DFT results

crystal & symmetry & system & theory & remark & result \\
\hline
SiSn & Fmmm & neutral Sn-site vacancy (V$_{\mathrm{Sn}}$), 32-atom cell & BEEF-vdW & - & density of states within about 0.4 eV of the Fermi level 0.227 states/eV per atom \\
YCuMnTe3 & Cmcm & sheet, 1 layer & LDA & doubtful: it includes the strain energy of another functional's geometry & formation energy -0.50 eV/atom \\
BaPo (barium polonide) & Fm$\bar{3}$m & - & PBEsol & - & hole mass (harmonic mean over directions) 0.284 m_e; shear modulus (Hill average) 15.92 GPa; Young's modulus (Hill average) 40.32 GPa; elastic constant C11 71.11 GPa; elastic constant C12 7.64 GPa \\
Sn$_2$In$_3$RhSc$_3$ & P$\bar{6}$2m & (10$\bar{1}$0) face, 6.3 Å film & HSE06 & - & calculated band gap 0.00 eV \\